Computed values

When IrSnSe4 (P2/m) is calculated with r2SCAN+D3(BJ)-ATM, the DOS near EF (about ±0.2 eV) is 0.397 states/eV per atom.